* La2MgNi (space group P4/mmm, No. 123): DFT-r2SCAN wavelength of the reflectance dip 390 nm, reflectivity at the bottom of the spectral dip 49 %
* Mo2O2(PO4)(P2O7) (space group C2/c, No. 15): r²SCAN+U m* of holes at 10° from the normal to (100) 0.90 m_0, mh* (10° from c) 11 m_0